Computed values

SevenNet-0 (machine-learned potential) predicts that β-quartz silica (-3.6% uniaxial strain parallel to [1-100]) has an E_strained − E_unstrained of 6.878 meV/atom and a uniaxial normal stress (compression negative) of -4.235 GPa.

DFT (PBE) gives GeSi5N8 (space group I-4) (-0.8% biaxial strain in the (001) plane) an E_strained − E_unstrained of 1.434 meV/atom and a mean in-plane normal stress in the tension-positive convention of -2.734 GPa.

MACE-MPA-0+D3(BJ) (machine-learned potential) gives monoclinic BiSb3SeTe5 (space group #8) (+2.4% biaxial strain parallel to (100), zero out-of-plane strain) an E_strained − E_unstrained of 9.774 meV/atom and a mean in-plane normal stress in the tension-positive convention of 1.991 GPa.

PET-OMAD-S (machine-learned potential) gives trigonal ordered Sc0.5Ga0.5N (space group #156) (-2% (11-20) biaxial strain) an E_strained − E_unstrained of 7.151 meV/atom and a mean in-plane normal stress in the tension-positive convention of -4.328 GPa.